{"formula": "tetragonal ordered Ba0.5Sr0.5Si2", "sg": "No. 119", "case": "-1.5% biaxial strain parallel to (001)", "xc": "DFT-PBE", "DOS within ~0.2 eV of EF [states/eV per atom]": 0.282}
{"formula": "cubic ordered Zr0.25Ti0.75N", "sg": "No. 221", "xc": "DFT-PBEsol", "DOS within ~0.2 eV of EF [states/eV per atom]": 0.425, "G_VRH [GPa]": 185.4, "polycrystalline Young's modulus (Hill) [GPa]": 457.4, "single-crystal elastic constant C12 [GPa]": 114.8, "single-crystal elastic constant C44 [GPa]": 148.6, "transverse acoustic velocity vT in polycrystalline form [km s⁻¹]": 5.551}
{"formula": "orthorhombic WTiO4", "sg": "No. 65", "case": "+0.5% uniaxial strain parallel to [001]", "xc": "DFT-PBEsol", "DOS within ~0.2 eV of EF [states/eV per atom]": 0.591, "E_strain [meV atom⁻¹]": 0.224, "uniaxial tensile stress (negative in compression) [GPa]": 1.471}
{"formula": "antiperovskite Sc3BPb", "case": "strained +3% in shear between [110] and [001]", "xc": "PW91", "DOS within ~0.2 eV of EF [states/eV per atom]": 0.274}
{"formula": "hexagonal Co4InBi", "sg": "No. 187", "xc": "vdW-DF-cx", "DOS within ~0.2 eV of EF [states/eV per atom]": 1.704, "spin polarization P close to the Fermi level [%]": -58.22, "maximum local spin moment [μ_B]": 1.221}
{"formula": "cubic PtAu", "sg": "No. 221", "xc": "DFT (LDA)", "DOS within ~0.2 eV of EF [states/eV per atom]": 0.710, "mean Fermi speed [10⁵ m/s]": 4.585}
{"formula": "tetragonal RuCoIrSi6", "sg": "No. 107", "xc": "DFT-PBEsol", "DOS within ~0.2 eV of EF [states/eV per atom]": 0.435}
{"formula": "tetragonal Ti2MnCo", "sg": "No. 123", "xc": "DFT-r2SCAN", "remark": "doubtful", "DOS within ~0.2 eV of EF [states/eV per atom]": 0.386, "spin polarization P close to the Fermi level [%]": 26.71}
{"formula": "orthorhombic Pb3Ge3Si4", "sg": "No. 44", "xc": "DFT-PBE", "DOS within ~0.2 eV of EF [states/eV per atom]": 0.217}
{"formula": "trigonal HfMoCN", "sg": "No. 156", "case": "strained +4.5% in shear between [11-20] and [0001]", "xc": "optB88-vdW", "DOS within ~0.2 eV of EF [states/eV per atom]": 0.373, "mean Fermi speed [10⁵ m/s]": 3.808}
{"formula": "ζ′-Ag2Ga", "xc": "r²SCAN+rVV10", "remark": "doubtful", "DOS within ~0.2 eV of EF [states/eV per atom]": 0.284}
{"formula": "tetragonal EuGa2Al2", "sg": "No. 139", "xc": "DFT-PBE", "remark": "doubtful", "DOS within ~0.2 eV of EF [states/eV per atom]": 0.463, "spin polarization P close to the Fermi level [%]": 34.95}
{"formula": "TaSnTe4", "case": "2D sheet", "xc": "DFT-PBE", "remark": "doubtful", "DOS within ~0.2 eV of EF [states/eV per atom]": 0.273}
{"formula": "tetragonal Fe3CoPtNi", "sg": "No. 99", "xc": "DFT-PBEsol", "DOS within ~0.2 eV of EF [states/eV per atom]": 0.965, "spin polarization P close to the Fermi level [%]": -63.40, "maximum local spin moment [μ_B]": 2.757}
{"formula": "FeCrSi2", "sg": "P21", "case": "+1.5% uniaxial strain along [100]", "xc": "DFT-PBE", "DOS within ~0.2 eV of EF [states/eV per atom]": 0.765, "spin polarization P close to the Fermi level [%]": -19.60, "maximum local spin moment [μ_B]": 0.696}
{"formula": "trigonal BaSrHgBi2", "sg": "No. 156", "xc": "PBE+D3", "remark": "doubtful", "DOS within ~0.2 eV of EF [states/eV per atom]": 0.160}